DFT results

Sc2Fe3Si (P63/mmc) was studied in r2SCAN, where its spontaneous volume magnetostriction ωs relative to the non-magnetic state equals 7.57 % and its magnetic deformation ΣM equals 1.62 %.